Relaxed structures from a DFT study of Hf on Si's site at the Lomer edge dislocation in Si (Fd-3m)

They can include metastable forms and reference structures, such as a clean host or a free molecule. Learned potentials proposed many of the starting structures, and made any amorphous part.

The defect in the dipole's cell (HfSi559), relaxed in r2SCAN:
560
Lattice="19.118 -19.3038 -1.9265 19.1181 19.3038 1.9234 0 0 15.3992" pbc="T T T"
Si 19.212 -17.245 0.001
Si 21.225 -15.864 -0.001
Si 17.411 -15.826 0.006
Si 15.893 -11.682 -0.001
Si 19.63 -11.737 -0.001
Si 23.467 -11.735 -0.001
Si 12.126 -11.559 -0.001
Si 25.445 -10.374 0
Si 10.194 -10.295 0
Si 14.049 -10.295 -0.001
Si 17.782 -10.32 -0.001
Si 21.551 -10.344 -0.002
Si 8.274 -6.476 0
Si 12.113 -6.475 -0.001
Si 15.82 -6.313 -0.001
Si 19.52 -6.196 -0.001
Si 23.383 -6.168 -0.001
Si 27.311 -6.077 0.013
Si 31.314 -6.078 0.013
Si 10.193 -5.24 -0.001
Si 6.494 -5.025 0
Si 13.894 -5.025 -0.001
Si 17.568 -4.816 -0.002
Si 21.379 -4.805 -0.002
Si 25.267 -4.735 -0.005
Si 33.357 -4.735 -0.005
Si 9.003 -1.246 -0.001
Si 11.383 -1.247 0
Si 5.42 -0.765 0.001
Si 14.966 -0.764 -0.001
Si 1.558 -0.706 0.001
Si 18.829 -0.706 0
Si 22.691 -0.659 0.001
Si 35.933 -0.658 0
Si 26.57 -0.487 0.015
Si 32.055 -0.487 0.015
Si 29.313 -4.714 0.056
Si 18.857 -18.591 1.923
Si 17.589 -14.476 1.929
Si 21.399 -14.495 1.924
Si 19.538 -13.101 1.926
Si 23.397 -13.136 1.924
Si 15.826 -12.994 1.924
Si 10.194 -9.015 1.924
Si 14.048 -9.012 1.924
Si 17.78 -8.985 1.924
Si 21.547 -8.955 1.924
Si 25.435 -8.948 1.931
Si 29.312 -8.928 1.923
Si 8.263 -7.75 1.925
Si 12.124 -7.749 1.924
Si 15.89 -7.624 1.924
Si 19.622 -7.562 1.924
Si 23.463 -7.57 1.924
Si 27.355 -7.505 1.936
Si 10.193 -3.994 1.924
Si 6.585 -3.724 1.925
Si 13.802 -3.724 1.924
Si 17.381 -3.46 1.923
Si 21.204 -3.435 1.923
Si 25.148 -3.338 1.92
Si 33.477 -3.339 1.92
Si 29.313 -3.092 1.894
Si 8.506 -2.479 1.924
Si 11.881 -2.48 1.925
Si 4.992 -2.099 1.925
Si 15.395 -2.098 1.923
Si 19.187 -2.051 1.923
Si 23.041 -2.016 1.922
Si 35.583 -2.015 1.921
Si 27.029 -1.878 1.906
Si 31.596 -1.878 1.906
Si 7.943 1.896 1.925
Si 12.444 1.895 1.925
Si 3.946 2.023 1.926
Si 16.441 2.023 1.925
Si 20.295 2.059 1.926
Si 24.074 2.123 1.94
Si 34.551 2.124 1.939
Si 27.625 2.475 1.918
Si 31.001 2.475 1.919
Si 10.193 3.112 1.925
Si 6.049 3.344 1.925
Si 14.338 3.343 1.925
Si 18.281 3.44 1.925
Si 22.095 3.477 1.931
Si 25.699 3.72 1.923
Si 32.926 3.72 1.922
Si 29.313 3.991 1.923
Si 8.256 7.482 1.925
Si 12.131 7.482 1.925
Si 16.039 7.567 1.925
Si 19.876 7.566 1.925
Si 23.612 7.622 1.923
Si 27.38 7.744 1.923
Si 10.194 8.924 1.926
Si 14.061 8.929 1.926
Si 17.954 8.958 1.925
Si 21.724 8.984 1.924
Si 25.457 9.007 1.924
Si 23.685 12.991 1.923
Si 16.123 13.135 1.925
Si 19.985 13.107 1.925
Si 18.126 14.499 1.924
Si 21.936 14.487 1.923
Si 19.204 -17.248 3.848
Si 21.219 -15.867 3.847
Si 17.397 -15.839 3.848
Si 15.892 -11.681 3.849
Si 19.631 -11.735 3.849
Si 12.126 -11.559 3.849
Si 10.194 -10.295 3.849
Si 14.048 -10.295 3.849
Si 17.782 -10.32 3.849
Si 21.552 -10.343 3.849
Si 8.274 -6.475 3.849
Si 12.113 -6.474 3.849
Si 15.823 -6.311 3.849
Si 19.526 -6.194 3.848
Si 23.392 -6.164 3.847
Si 27.347 -6.028 3.841
Si 31.278 -6.028 3.841
Si 10.193 -5.24 3.849
Si 6.492 -5.025 3.849
Si 13.896 -5.025 3.849
Si 17.573 -4.816 3.848
Si 21.389 -4.805 3.848
Si 25.282 -4.735 3.846
Si 33.342 -4.736 3.846
Si 29.312 -4.558 3.836
Si 9.003 -1.246 3.849
Si 11.384 -1.247 3.849
Si 5.415 -0.766 3.85
Si 14.971 -0.765 3.848
Si 1.547 -0.709 3.85
Si 18.841 -0.708 3.849
Si 22.713 -0.665 3.848
Si 35.912 -0.664 3.847
Si 26.655 -0.541 3.845
Si 31.97 -0.541 3.844
Si 7.548 0.545 3.849
Si 12.838 0.545 3.849
Si 3.609 0.669 3.85
Si 16.777 0.669 3.848
Si 20.649 0.713 3.848
Si 24.518 0.772 3.849
Si 34.107 0.773 3.847
Si 28.12 1.243 3.845
Si 30.505 1.243 3.846
Si 10.193 4.573 3.85
Si 6.172 4.741 3.85
Si 25.608 5.021 3.848
Si 33.016 5.022 3.847
Si 29.313 5.235 3.848
Si 23.679 6.309 3.848
Si 27.391 6.47 3.848
Si 31.233 6.47 3.848
Si 17.959 10.348 3.85
Si 21.726 10.319 3.849
Si 25.458 10.291 3.848
Si 19.883 11.741 3.849
Si 23.615 11.679 3.848
Si 22.124 15.843 3.849
Si 18.302 15.869 3.849
Si 20.318 17.253 3.848
Si 23.466 -11.736 3.851
Si 25.443 -10.375 3.854
Si 14.215 4.74 3.85
Si 18.107 4.809 3.85
Si 21.918 4.826 3.855
Si 8.232 6.036 3.85
Si 12.155 6.036 3.85
Si 16.107 6.167 3.851
Si 19.968 6.202 3.852
Si 14.071 10.355 3.858
Si 16.043 11.733 3.851
Si 12.151 11.798 3.863
Si 18.857 -18.591 5.773
Si 17.588 -14.477 5.768
Si 21.397 -14.497 5.772
Si 19.537 -13.103 5.77
Si 23.395 -13.14 5.772
Si 15.826 -12.994 5.773
Si 10.194 -9.015 5.774
Si 14.049 -9.011 5.774
Si 17.781 -8.984 5.773
Si 21.551 -8.952 5.773
Si 25.448 -8.929 5.772
Si 29.312 -8.92 5.772
Si 8.262 -7.749 5.774
Si 12.125 -7.749 5.774
Si 15.892 -7.624 5.773
Si 19.624 -7.561 5.773
Si 23.467 -7.565 5.772
Si 27.377 -7.473 5.772
Si 10.193 -3.994 5.774
Si 6.584 -3.724 5.774
Si 13.803 -3.724 5.774
Si 17.384 -3.46 5.773
Si 21.21 -3.435 5.773
Si 25.157 -3.338 5.772
Si 33.468 -3.339 5.772
Si 29.313 -3.1 5.77
Si 8.505 -2.479 5.774
Si 11.882 -2.48 5.774
Si 4.989 -2.099 5.774
Si 15.397 -2.098 5.773
Si 19.192 -2.052 5.773
Si 23.049 -2.018 5.773
Si 35.575 -2.018 5.772
Si 27.05 -1.889 5.772
Si 31.574 -1.89 5.772
Si 7.941 1.895 5.774
Si 12.446 1.894 5.774
Si 3.942 2.021 5.774
Si 16.445 2.022 5.773
Si 20.302 2.055 5.773
Si 24.097 2.103 5.773
Si 34.528 2.104 5.772
Si 27.622 2.475 5.772
Si 31.003 2.474 5.773
Si 10.193 3.11 5.774
Si 6.047 3.342 5.774
Si 14.34 3.342 5.774
Si 18.286 3.436 5.773
Si 22.11 3.464 5.774
Si 25.7 3.72 5.773
Si 32.924 3.721 5.772
Si 29.313 3.988 5.772
Si 8.257 7.484 5.776
Si 12.13 7.484 5.775
Si 16.039 7.566 5.778
Si 19.875 7.569 5.774
Si 23.613 7.622 5.773
Si 27.38 7.744 5.773
Si 10.194 8.928 5.776
Si 14.062 8.928 5.781
Si 17.953 8.959 5.775
Si 21.724 8.984 5.774
Si 25.457 9.008 5.773
Si 23.682 12.992 5.773
Si 16.114 13.139 5.774
Si 19.979 13.109 5.774
Si 18.117 14.499 5.773
Si 21.931 14.487 5.773
Si 19.21 -17.245 7.696
Si 21.224 -15.865 7.697
Si 17.41 -15.827 7.691
Si 15.893 -11.682 7.698
Si 19.63 -11.738 7.696
Si 23.466 -11.737 7.693
Si 12.126 -11.559 7.698
Si 25.443 -10.376 7.69
Si 10.194 -10.295 7.698
Si 14.049 -10.296 7.698
Si 17.782 -10.32 7.698
Si 21.551 -10.345 7.696
Si 8.274 -6.475 7.699
Si 12.113 -6.474 7.698
Si 15.823 -6.312 7.698
Si 19.526 -6.194 7.697
Si 23.392 -6.164 7.698
Si 27.347 -6.028 7.703
Si 31.277 -6.028 7.703
Si 10.193 -5.24 7.699
Si 6.492 -5.025 7.699
Si 13.896 -5.025 7.698
Si 17.573 -4.816 7.698
Si 21.389 -4.805 7.698
Si 25.282 -4.735 7.698
Si 33.342 -4.736 7.699
Si 29.312 -4.557 7.705
Si 9.003 -1.246 7.698
Si 11.384 -1.247 7.699
Si 5.415 -0.766 7.699
Si 14.971 -0.765 7.698
Si 1.547 -0.709 7.699
Si 18.841 -0.709 7.698
Si 22.713 -0.665 7.697
Si 35.912 -0.664 7.696
Si 26.656 -0.541 7.7
Si 31.97 -0.541 7.7
Si 7.548 0.545 7.699
Si 12.838 0.544 7.698
Si 3.609 0.668 7.699
Si 16.778 0.669 7.698
Si 20.649 0.713 7.698
Si 24.518 0.771 7.697
Si 34.107 0.772 7.696
Si 28.12 1.243 7.698
Si 30.504 1.243 7.7
Si 10.193 4.572 7.698
Si 6.171 4.74 7.698
Si 14.216 4.74 7.698
Si 18.109 4.806 7.697
Si 21.918 4.826 7.693
Si 25.608 5.021 7.698
Si 33.016 5.022 7.697
Si 29.312 5.235 7.697
Si 8.233 6.035 7.698
Si 12.154 6.035 7.698
Si 16.111 6.162 7.698
Si 19.969 6.201 7.696
Si 23.68 6.309 7.697
Si 27.392 6.469 7.697
Si 31.233 6.47 7.696
Si 17.955 10.35 7.699
Si 21.724 10.32 7.698
Si 25.457 10.292 7.698
Si 14.057 10.374 7.698
Si 16.039 11.737 7.699
Si 19.88 11.742 7.698
Si 23.614 11.68 7.698
Si 12.129 11.831 7.699
Si 22.121 15.843 7.698
Si 18.296 15.869 7.699
Si 20.313 17.252 7.698
Si 18.87 -18.587 9.622
Si 17.589 -14.478 9.621
Si 21.4 -14.495 9.621
Si 19.538 -13.102 9.622
Si 23.398 -13.136 9.62
Si 15.828 -12.994 9.623
Si 10.194 -9.015 9.623
Si 14.048 -9.012 9.623
Si 17.78 -8.985 9.622
Si 21.547 -8.955 9.621
Si 25.435 -8.949 9.613
Si 29.312 -8.928 9.621
Si 8.262 -7.75 9.624
Si 12.124 -7.75 9.623
Si 15.89 -7.625 9.623
Si 19.622 -7.562 9.622
Si 23.463 -7.57 9.62
Si 27.355 -7.505 9.609
Si 10.193 -3.994 9.624
Si 6.585 -3.724 9.624
Si 13.802 -3.724 9.623
Si 17.381 -3.46 9.622
Si 21.204 -3.435 9.623
Si 25.147 -3.339 9.624
Si 33.478 -3.339 9.624
Si 29.312 -3.092 9.647
Si 8.506 -2.479 9.623
Si 11.881 -2.48 9.624
Si 4.992 -2.099 9.624
Si 15.395 -2.098 9.623
Si 19.187 -2.051 9.623
Si 23.041 -2.016 9.624
Si 35.583 -2.016 9.623
Si 27.03 -1.879 9.638
Si 31.595 -1.88 9.638
Si 7.943 1.895 9.623
Si 12.444 1.895 9.623
Si 3.946 2.022 9.623
Si 16.442 2.023 9.622
Si 20.295 2.058 9.621
Si 24.075 2.122 9.607
Si 34.55 2.123 9.606
Si 27.624 2.476 9.625
Si 31 2.475 9.626
Si 10.193 3.111 9.623
Si 6.049 3.343 9.623
Si 14.338 3.342 9.623
Si 18.282 3.438 9.623
Si 22.096 3.476 9.616
Si 25.698 3.719 9.623
Si 32.926 3.72 9.622
Si 29.313 3.991 9.622
Si 8.257 7.484 9.622
Si 12.13 7.483 9.622
Si 16.04 7.566 9.619
Si 19.876 7.565 9.622
Si 23.612 7.622 9.622
Si 27.38 7.744 9.622
Si 10.194 8.928 9.622
Si 14.062 8.928 9.616
Si 17.955 8.957 9.622
Si 21.724 8.983 9.622
Si 25.457 9.007 9.622
Si 23.682 12.992 9.622
Si 16.114 13.139 9.624
Si 19.979 13.109 9.623
Si 18.117 14.499 9.624
Si 21.931 14.487 9.623
Si 19.212 -17.244 11.548
Si 21.226 -15.864 11.547
Si 17.408 -15.829 11.548
Si 15.894 -11.682 11.548
Si 19.63 -11.737 11.547
Si 23.467 -11.735 11.546
Si 12.126 -11.56 11.548
Si 25.445 -10.374 11.544
Si 10.194 -10.296 11.548
Si 14.049 -10.296 11.548
Si 17.782 -10.32 11.548
Si 21.551 -10.344 11.547
Si 8.274 -6.476 11.548
Si 12.113 -6.475 11.548
Si 15.82 -6.313 11.548
Si 19.52 -6.196 11.546
Si 23.384 -6.168 11.545
Si 27.312 -6.075 11.532
Si 31.312 -6.076 11.532
Si 10.193 -5.24 11.548
Si 6.494 -5.026 11.548
Si 13.894 -5.025 11.548
Si 17.568 -4.816 11.548
Si 21.38 -4.805 11.548
Si 25.267 -4.734 11.55
Si 29.312 -4.711 11.483
Si 33.357 -4.736 11.55
Si 9.004 -1.247 11.548
Si 11.383 -1.247 11.548
Si 5.42 -0.765 11.549
Si 14.966 -0.764 11.547
Si 1.558 -0.707 11.548
Si 18.83 -0.706 11.547
Si 22.692 -0.659 11.545
Si 35.932 -0.659 11.544
Si 26.572 -0.487 11.529
Si 32.052 -0.488 11.53
Si 7.551 0.546 11.548
Si 12.835 0.546 11.548
Si 3.616 0.67 11.549
Si 16.771 0.671 11.547
Si 20.636 0.716 11.547
Si 24.474 0.805 11.529
Si 34.15 0.806 11.528
Si 10.194 4.573 11.547
Si 6.172 4.741 11.547
Si 14.215 4.74 11.547
Si 18.106 4.809 11.547
Si 21.918 4.825 11.546
Si 25.606 5.021 11.547
Si 33.018 5.022 11.547
Si 29.312 5.238 11.546
Si 8.232 6.036 11.547
Si 12.155 6.036 11.547
Si 16.107 6.167 11.547
Si 19.968 6.201 11.547
Si 23.678 6.309 11.547
Si 27.39 6.469 11.547
Si 31.234 6.47 11.546
Si 17.959 10.347 11.547
Si 21.726 10.318 11.547
Si 25.458 10.291 11.547
Si 14.071 10.354 11.539
Si 16.043 11.733 11.547
Si 19.883 11.74 11.547
Si 23.615 11.679 11.547
Si 12.151 11.798 11.535
Si 22.124 15.843 11.548
Si 18.302 15.869 11.548
Si 20.318 17.253 11.548
Si 28.114 1.237 11.551
Si 30.51 1.236 11.552
Si 18.871 -18.587 13.474
Si 17.589 -14.478 13.475
Si 21.4 -14.494 13.473
Si 19.538 -13.102 13.473
Si 23.398 -13.136 13.472
Si 15.828 -12.994 13.473
Si 10.194 -9.016 13.473
Si 14.048 -9.012 13.473
Si 17.78 -8.985 13.473
Si 21.547 -8.955 13.472
Si 25.439 -8.943 13.472
Si 29.312 -8.934 13.472
Si 8.263 -7.75 13.474
Si 12.124 -7.75 13.473
Si 15.89 -7.624 13.473
Si 19.622 -7.562 13.472
Si 23.464 -7.569 13.472
Si 27.366 -7.501 13.471
Si 10.193 -3.995 13.474
Si 6.59 -3.725 13.474
Si 13.797 -3.725 13.473
Si 17.366 -3.461 13.472
Si 21.168 -3.437 13.472
Si 25.063 -3.333 13.472
Si 33.561 -3.333 13.472
Hf 29.311 -2.981 13.471
Si 8.508 -2.479 13.473
Si 11.879 -2.48 13.474
Si 5 -2.098 13.474
Si 15.386 -2.097 13.473
Si 19.166 -2.05 13.473
Si 22.99 -2.018 13.473
Si 35.634 -2.018 13.472
Si 26.846 -1.793 13.472
Si 31.778 -1.794 13.472
Si 7.943 1.896 13.473
Si 12.443 1.896 13.473
Si 3.947 2.023 13.474
Si 16.44 2.023 13.473
Si 20.294 2.06 13.473
Si 24.078 2.119 13.473
Si 34.546 2.12 13.471
Si 27.625 2.479 13.472
Si 31 2.479 13.473
Si 10.193 3.112 13.473
Si 6.049 3.344 13.473
Si 14.337 3.344 13.473
Si 18.28 3.44 13.473
Si 22.098 3.474 13.473
Si 25.698 3.72 13.473
Si 32.927 3.721 13.472
Si 29.313 3.994 13.472
Si 8.256 7.482 13.472
Si 12.131 7.482 13.472
Si 16.038 7.567 13.472
Si 19.876 7.566 13.473
Si 23.612 7.622 13.472
Si 27.38 7.744 13.472
Si 10.194 8.924 13.472
Si 14.061 8.929 13.471
Si 17.954 8.958 13.473
Si 21.724 8.984 13.472
Si 25.457 9.007 13.472
Si 23.685 12.99 13.472
Si 16.123 13.135 13.472
Si 19.985 13.107 13.472
Si 18.126 14.499 13.473
Si 21.936 14.487 13.473
Si 7.551 0.546 15.399
Si 12.835 0.546 15.399
Si 3.616 0.67 15.4
Si 16.77 0.671 15.398
Si 20.635 0.717 15.399
Si 24.473 0.806 15.417
Si 34.152 0.808 15.416
Si 28.114 1.236 15.392
Si 30.511 1.236 15.393
Si 10.194 4.573 15.399
Si 6.172 4.741 15.399
Si 14.215 4.741 15.399
Si 18.106 4.809 15.398
Si 21.917 4.825 15.4
Si 25.606 5.022 15.398
Si 33.018 5.022 15.397
Si 29.313 5.238 15.398
Si 8.232 6.036 15.399
Si 12.155 6.036 15.398
Si 16.107 6.167 15.399
Si 19.968 6.201 15.399
Si 23.678 6.31 15.398
Si 27.39 6.47 15.398
Si 31.234 6.47 15.397
Si 17.958 10.347 15.398
Si 21.726 10.319 15.398
Si 25.458 10.291 15.398
Si 14.067 10.36 15.398
Si 16.042 11.734 15.398
Si 19.883 11.741 15.398
Si 23.616 11.679 15.397
Si 12.14 11.802 15.398
Si 22.138 15.842 15.398
Si 18.338 15.867 15.398
Si 20.339 17.254 15.398
